Calculated properties

FeCo2Ni intermetallic (No. 119) was studied in PBEsol, where its net magnetization equals 1.6 Bohr magnetons per atom.
Cr4TlGa intermetallic (No. 129) was studied in PBEsol (remark: doubtful), where its net magnetization equals 0.0 Bohr magnetons per atom.